First-principles data

DFT-r2SCAN gives ScPb intermetallic [I41/amd] a net magnetic moment μ of 0.00 μB/atom.
DFT-r2SCAN predicts that Pd15BeZnBi7 [P1] has a net magnetic moment μ of 0.00 μB/atom.